{"compound": "O-vacancy–F complex near the interface of non-crystalline Al2O3 on SnO(001)", "system": "within SnO, 2.7 Å from interface no. 1", "method": "r²SCAN+rVV10", "remark": "one site in one model; includes a wider rearrangement of the stack; a lower state of another sort isn't counted; not checked against measurements", "binding energy (positive if bound) relative to interstitial F 5.5 Å into the SnO (Fermi level at the VBM of SnO) [eV]": 0.54, "binding energy (positive if bound) relative to interstitial F 5.5 Å into the SnO (Fermi level at mid-gap of SnO) [eV]": 0.54, "binding energy (positive if bound) relative to interstitial F 5.5 Å into the SnO (Fermi level at the CBM of SnO) [eV]": 0.54}